HSE06 predicts that B_Ge–S_Ge in diamond-cubic germanium (at the measured lattice, charge 0, spin 1/2, about Cs symmetry, nucleus: Ge with 4 Ge at 2.42 to 2.44 Å, 2.42 Å from the atom with the most spin) (remark: rough, as it's sensitive to the k-mesh; the isotropic part lacks core polarization) has a germanium-73 hyperfine tensor eigenvalue closest to zero of -2.27 MHz, a ⁷³Ge hyperfine principal value A2 (ordered by magnitude) of -3.15 MHz and a germanium-73 hyperfine interaction along the principal axis of strongest coupling of -8.50 MHz.